We ran r2SCAN+rVV10 on Na6ZnO4 in P63mc and found that its G is 31 GPa and its modulus of elasticity is 80 GPa.
We ran r2SCAN on CdRe<sub>2</sub>Ti<sub>3</sub> in P4/mmm and found that its ρ is 10.67 g/cm³, its ΔE vs. competing phases is 1 meV per atom, its cohesive energy is 5.39 eV atom⁻¹ and its N(E<sub>F</sub>) is 0.71 per eV per atom.
When the (001) surface of ThSnSe in P4/nmm is calculated with r2SCAN+rVV10, the WF is 3.76 eV.
When a dilute Ga solute in MnCo4Ge6 in I-42m is calculated with r2SCAN, the enthalpy of solution of Ga is -0.37 eV, the solution energy of Ga at the solubility limit is -0.16 eV and the volume change per Ga solute atom is -0.1 Å³.
We ran r2SCAN+D4 on HoSbTe<sub>3</sub> in R-3m (remark: 4f moments left out) and found that its total magnetic moment per atom is 0.00 Bohr magnetons per atom.
When Ti3VO in Pm-3m is calculated with r2SCAN, the bulk modulus B<sub>0</sub> is 160 GPa.
We ran r2SCAN+rVV10 on the (10-1) surface of P4S4 in P21/c and found that its surface energy γ is 0.18 J m⁻².
We ran HSE06+D3 on ordered Mg<sub>0.25</sub>Cd<sub>0.75</sub>Se in P-43m and found that its total magnetic moment per atom is 0.00 Bohr magnetons per atom.
We ran HSE06 on SF4 in P212121 and found that its calculated smallest valence-to-conduction band separation at the same k-point is 6.78 eV.
We ran r2SCAN+rVV10 on the (111) AlKTe<sub>2</sub> surface in C2/c and found that its surface energy γ is 0.37 J m⁻².
When AgSr in P6<sub>3</sub>/mmc is calculated with r2SCAN+rVV10, the bulk modulus B<sub>0</sub> is 24 GPa.
When AlCuGd in P-62m is calculated with r2SCAN, the volume per atom is 19.3 Å^3/atom.
When MoTiZr in Imma is calculated with r2SCAN, the E<sub>f</sub> is -0.07 eV atom⁻¹.
When the (101) Ac<sub>5</sub>Te<sub>7</sub> surface in C2/m is calculated with r2SCAN+rVV10, the surface energy γ is 0.54 J m⁻².
When IrIn<sub>8</sub>Bi<sub>8</sub>Sr<sub>7</sub>Ba<sub>8</sub>O<sub>48</sub> in P1 is calculated with PBEsol (remark: the magnetic order is undecided), the max. atomic moment is 0.82 Bohr magnetons, the saturation magnetic polarisation J<sub>s</sub> is 0.02 T, the abs(P(E<sub>F</sub>)) is 16 % and the min(E<sub>non</sub>-FM) − E<sub>FM</sub> is 0.0 meV per magnetic atom.
We ran r2SCAN on the (20-1) ZrZnCuTe<sub>3</sub> surface in C2/m and found that its WF is 3.89 eV.
When Cu2ZnIn2S5 in Cm is calculated with DD-r2SCANH with spin-orbit coupling, the calculated electronic band gap is 1.19 eV.
We ran r2SCAN on the (112) ordered InAs<sub>0.5</sub>P<sub>0.5</sub> surface in P-4m2 and found that its surface energy γ is 0.64 J m⁻².
When SnHgK<sub>2</sub>Te<sub>4</sub> in I-42m is calculated with HSE06, the calculated electronic band gap is 1.27 eV.
When TiW2Re in F-43m is calculated with r2SCAN, the volume per atom is 15.4 Å^3/atom.
When the (010) PtMg<sub>2</sub>Sm surface in Cmcm is calculated with r2SCAN, the WF is 2.81 eV.
We ran HSEsol on In<sub>15</sub>Cd<sub>8</sub>CuBr<sub>32</sub> in Cm and found that its calculated electronic band gap is 2.45 eV.
When PdTa in P4/nmm is calculated with the RPA on formation and cohesion (on r2SCAN's orbitals), the RPA formation energy is -0.39 eV atom⁻¹ and the cohesive energy in the random-phase approximation is 6.21 eV atom⁻¹.
When V2GeN in P63/mmc is calculated with r2SCAN, the total magnetic moment per atom is 0.00 Bohr magnetons per atom.